Simulation summary

formula, symmetry, functional, result
triclinic Ag2NiGeS4, "P1, no. 1", DFT (r2SCAN), elastic modulus c44 25.2 GPa; elastic modulus c55 21.9 GPa; elastic modulus c66 26.9 GPa; elastic modulus c14 -4.0 GPa; elastic modulus c15 -1.2 GPa; elastic modulus c16 -0.9 GPa
cubic Rb4KHg3F12, "Im-3m, no. 229", DFT (r2SCAN), ⟨q_Bader⟩(Rb) 0.92 e; ⟨q_Bader⟩(K) 0.88 e; ⟨q_Bader⟩(Hg) 1.40 e; ⟨q_Bader⟩(F) -0.73 e
tetragonal Ti5Ni4Ir, "P4/mmm, no. 123", DFT (r2SCAN), mean Bader basin volume V_Bader of Ti 10.0 Å3; mean Bader basin volume V_Bader of Ni 16.7 Å3; mean Bader basin volume V_Bader of Ir 20.7 Å3
monoclinic Rb2(H3PO4)(SeO4), "Pc, no. 7", DFT (r2SCAN), number of 4p electrons per rubidium atom in filled states 6.0; barycentre of the filled part of the Rb 4p band referenced to the valence band edge E_v -7.76 eV; number of 1s electrons per hydrogen atom in filled states 0.4; barycentre of the filled part of the H 1s band referenced to the valence band edge E_v -7.49 eV; number of 3p electrons per phosphorus atom in filled states 1.1; barycentre of the filled part of the P 3p band referenced to the valence band edge E_v -5.34 eV
tetragonal NaEuCr2O8, "I-4m2, no. 119", hybrid DFT (HSE06), calculated VBM–CBM gap 3.1 eV
orthorhombic WMnRhIr, "Pmmm, no. 47", DFT (r2SCAN), ⟨q_Bader⟩(W) 0.88 e; ⟨q_Bader⟩(Mn) 0.67 e; ⟨q_Bader⟩(Rh) -0.56 e; ⟨q_Bader⟩(Ir) -0.99 e
tetragonal CaCoAuP, "P4/nmm, no. 129", DFT (r2SCAN), Ca 3d partial density of states at the Fermi level per eV per Ca atom 0.36; Co 3d partial density of states at the Fermi level per eV per Co atom 0.76; Au 5d partial density of states at the Fermi level per eV per Au atom 0.051; P 3p partial density of states at the Fermi level per eV per P atom 0.36
RuIrZnGe, F-43m, DFT (r2SCAN), bulk modulus B_0 240 GPa
Ta2Cr4C3As3, C2/c, DFT (r2SCAN), magnetic moment per atom 0.0 μ_B/atom
PtIrO4, I41md, hybrid DFT (HSE06), magnitude of the largest Ir magnetic moment within atomic spheres 0.42 Bohr magnetons; magnitude of the largest O magnetic moment within atomic spheres 0.13 Bohr magnetons
tetragonal NaTlHgF6, "P42nm, no. 102", DFT (r2SCAN), electron DOS effective mass 0.50 m₀; conduction-band effective DOS at 300 K 9e+18 cm^-3; energy separation between the two lowest conduction bands 1.14 eV; hole mass 2.9 m₀; effective hole mass for density of states calculations 13 m₀; VB effective density of states at 300 K 1.2e+21 cm^-3
La10Ga5Br4, I4/mcm, r²SCAN+rVV10, free-carrier plasma frequency 1.21 eV; root mean square (RMS) electron velocity on the Fermi surface 1.92 ×10⁵ m/s; interconnect figure of merit ρλ 69.4 ×10⁻¹⁶ Ω m²; min. plasma freq. 0.94 eV; largest principal plasma frequency 1.32 eV; resistivity scaling figure of merit ρλ for the best axis 59.5 ×10⁻¹⁶ Ω m²